Computed values

[DFT (r2SCAN)] YTa₂Ge₂ [I4/mmm, tetragonal]: shortest Ge–Ge distance = 2.47 Å, nearest-neighbour Ta–Ge distance = 2.67 Å, nearest-neighbour Y–Ge distance = 3.10 Å
[r2SCAN+rVV10] C20H18Br4Cl2I2N2O2 [P-1]: nearest-neighbour H–I distance = 2.87 Å